First-principles data

| formula | symmetry | case | theory | remark | result | measured |
|---|---|---|---|---|---|---|
| TlCu2Br3 | Cmcm | - | AM05 | - | hole mass (harmonic mean over directions) 1.235 m_e | - |
| HgInGaTe4 | I-4 | +2.25% biaxial strain in the (001) plane | LDA | - | hole mass (harmonic mean over directions) 0.138 m_e | - |
| NaYOS | Pmm2 | - | WC | doubtful | hole mass (harmonic mean over directions) 1.076 m_e | - |
| M'-YTaO4 | P2/c | +2.4% biaxial strain in the (001) plane, other dimensions held | PBEsol | - | hole mass (harmonic mean over directions) 2.250 m_e; energy relative to the unstrained cell 13.12 meV/atom; mean in-plane stress, positive in tension 7.058 GPa | - |
| tetragonal BiScAl2O6 | I-42m | at 16 GPa | BLYP | - | hole mass (harmonic mean over directions) 0.913 m_e | - |
| tetragonal SnTi3S8 | P-4 | at the lattice parameters of SnTi3Se8 | PBEsol | doubtful | hole mass (harmonic mean over directions) 1.767 m_e | - |
| CrAl3O6 | R3 | - | PBE | doubtful | hole mass (harmonic mean over directions) 5.745 m_e | - |
| rhombohedral ordered In1.5Ga0.5S3 | R3 | (0001) in-plane biaxial strain of -3% | PBEsol+D3(BJ) | - | hole mass (harmonic mean over directions) 0.572 m_e | - |
| GaAlB2N4 | P3m1 | - | r2SCAN | - | hole mass (harmonic mean over directions) 0.789 m_e | - |
| rhombohedral ScInC3N6 | R3c | - | PBEsol | - | hole mass (harmonic mean over directions) 1.157 m_e | - |
| calcite (calcium carbonate) | - | (0001) in-plane biaxial strain of +1.6%, no out-of-plane cell relaxation | r2SCAN+D4 | - | hole mass (harmonic mean over directions) 2.784 m_e; energy relative to the unstrained cell -5.484 meV/atom; mean in-plane stress, positive in tension 3.437 GPa | - |
| rock salt caesium fluoride | Fm-3m | - | WC | - | hole mass (harmonic mean over directions) 1.935 m_e | - |
| trigonal ScGe2SbSe5 | P3m1 | - | LDA | - | hole mass (harmonic mean over directions) 0.441 m_e | - |
| Ba2BiNbO6 | Pmm2 | - | MS2 | doubtful | hole mass (harmonic mean over directions) 0.976 m_e | - |
| trigonal HfSiC2 | P3m1 | - | PBEsol | - | hole mass (harmonic mean over directions) 0.803 m_e | - |
| monoclinic TaVNb2O10 | Cm | at 2.5 GPa | PBEsol | - | hole mass (harmonic mean over directions) 2.245 m_e | - |
| monoclinic Cs2Ge2Cl3Br3 | Cm | [001], [010] shear strain component = +0.75% | revPBE | doubtful: the gap is so narrow that the bands may be inverted | hole mass (harmonic mean over directions) 0.028 m_e | - |
| orthorhombic Cd7S3Se2Te2 | Imm2 | (010) in-plane biaxial strain of +0.5% | PBE+D3(BJ) | - | hole mass (harmonic mean over directions) 0.399 m_e | - |
| rhombohedral BiIn2GaO6 | R3 | - | r2SCAN | - | hole mass (harmonic mean over directions) 1.958 m_e | - |
| rhombohedral indium gallium zinc oxide (InGaZnO4) | R3m | (0001) in-plane biaxial strain of -1.6% | PBE | doubtful | hole mass (harmonic mean over directions) 1.024 m_e | - |
| MgZnSSe | P3m1 | on the lattice of CdZnSSe | r2SCAN | - | hole mass (harmonic mean over directions) 0.461 m_e | - |
| In2GaAlAs4 | Cm | - | r2SCAN | - | hole mass (harmonic mean over directions) 0.115 m_e | - |
| trigonal thallium pyrovanadate (Tl4V2O7) | P-3m1 | -1% axial strain in the [1-100] direction | PW91 | - | hole mass (harmonic mean over directions) 0.710 m_e | - |
| monoclinic AgH4GaO4 | P2/m | at 2 GPa | PBE+D3(BJ) | - | hole mass (harmonic mean over directions) 2.323 m_e | - |
| TiO2 | P42/mnm | on the lattice of SnO2 | mBJ | - | hole mass (harmonic mean over directions) 2.814 m_e | unstrained TiO2 (anatase, I41/amd): hole mass 0.8 m_e (298 K) |
| monoclinic ordered GeS0.125Se0.875 | Pm | (001) in-plane biaxial strain of +3%, no out-of-plane cell relaxation | LAK | - | hole mass (harmonic mean over directions) 0.498 m_e | - |
| wurtzite AlN | P63mc | +1% uniaxial strain along [11-20] | PBE | - | hole mass (harmonic mean over directions) 0.635 m_e | - |
| rhombohedral Ga2Al3P4As | R3m | - | PBE | - | hole mass (harmonic mean over directions) 0.287 m_e | - |
| orthorhombic hafnium germanate (HfGeO4) | Cmmm | - | LDA | - | hole mass (harmonic mean over directions) 1.671 m_e | - |
| Sn2HfZrO6 | P4/mmm | on the lattice of Pb2HfZrO6 | PBEsol | doubtful | hole mass (harmonic mean over directions) 0.384 m_e | - |
| tetragonal strontium titanium oxide | I4/mcm | (001) in-plane biaxial strain of -1% | AM05+U | doubtful | hole mass (harmonic mean over directions) 1.598 m_e | - |
| tetragonal HfZrGeSnO8 | I-4 | - | PBEsol | doubtful | hole mass (harmonic mean over directions) 3.057 m_e | - |